DFT results

When tetragonal LaPd2Ge2 (space group I4/mmm) is calculated with r2SCAN meta-GGA, the volume is 19.5 Å3/atom.